With AM05, we obtain for NpPd2Si2 [I4/mmm] (+3.6% biaxial strain in the (110) plane) (remark: not the ground state) a total magnetic moment per atom of 0.75 Bohr magnetons per atom.
Calculations on tetragonal ErCoC [P42/mmc, no. 131] (+0.8% uniaxial strain along [100]) with GGA-PBEsol yield a total magnetic moment per atom of 1.06 Bohr magnetons per atom.